Calculated properties

| formula | symmetry | system | functional | remark | result |
|---|---|---|---|---|---|
| PtPdSe3S | Cm | - | r2SCAN+D3(BJ) | - | E_f -0.36 eV per atom |
| In2TeS | Pmn21 | (110) surface, 15.6 Å film | GGA-PBEsol | - | E_surf 0.23 J/m2 |
| Pb12Sn4Se4AsTe11 | R3m, rhombohedral | - | SCAN | - | calculated widest band gap in the vicinity of the Fermi level 0.491 eV; calculated HOMO-LUMO gap 0.000 eV |
| Nb2C (diniobium carbide) | P-3m1, trigonal | Nb-site Zr, 1 out of 18 | PET-OMat-S (machine-learned potential) | - | ΔE_sub -0.07 eV |
| (001) NiBi2 surface | Pa-3, cubic | film 9.7 angstroms in thickness | r²SCAN | - | average DOS within approximately ±0.2 eV of the Fermi level 0.526 states/eV per atom |
| CoS2O6F2 (cobalt(II) fluorosulfate) | P-3, trigonal | neutral F vacancy, simulation box of 33 atoms | r2SCAN+rVV10 | - | average nearest-neighbor outward relaxation at the defect site -0.038 Å; maximum displacement of a host atom from its unrelaxed position 0.083 Å |
| ZrPtSi | P-62m, hexagonal | - | PET-MAD-S 1.6+D3(BJ) (machine-learned potential) | - | c44 89.13 GPa; isotropic Poisson ratio (VRH) 0.298; polycrystalline longitudinal sound velocity 5.145 km/s; shear sound speed (polycrystalline) 2.761 km/s; Debye temperature derived from elastic moduli 362.6 K |
| (010) NbWMo2 surface | Immm, orthorhombic | film 9.0 angstroms in thickness | HISS | doubtful: it includes the strain energy of another functional's geometry | E_surf 3.37 J/m2 |